formula; case; functional; remark; stretching force constant between Nb and C (the nearest C) [eV/Å²]; stretching force constant between Nb and C (the 2nd nearest C) [eV/Å²]; stretching force constant between Nb and C (the 3rd nearest C) [eV/Å²]; stretching force constant between Nb and C (the 4th nearest C) [eV/Å²]
4H-carborundum; niobium substitutional on silicon, neutral defect with 1 unpaired electron, at the Si k site of the 4H polytype; HSE06 hybrid DFT; "rough, as its electronic state depends on the k-points; the force constants are rough"; 15.3; 13.1; 11.2; 9.8